{"formula": "amorphous indium gallium zinc oxide with an atomic ratio of In:Ga:Zn = 2:1:2", "case": "O vacancy (charge +2)", "xc": "r²SCAN", "remark": "not checked against measurements; a learned potential made the glass; with the core hole its sign may differ; some sites include a lasting rearrangement of the glass", "scatter (1σ) of the initial-state O 1s binding-energy shift among 31 sites, each averaged over the O within 4 Å of the defect, relative to the same atoms without it [eV]": 0.15}